Calculated properties

compound; space group; system; functional; remark; result
Hf2N; P42/mnm; +2% equibiaxial strain in (001); PBEsol; -; "DOS within ~0.2 eV of EF 0.417 states/eV per atom; ⟨σ∥⟩ (tension positive) 8.119 GPa"
TaNbC; P3m1; +4.5% equibiaxial strain in (10-10); r²SCAN; doubtful: the k-mesh, or the interpolation on it, may be too coarse; DOS within ~0.2 eV of EF 0.277 states/eV per atom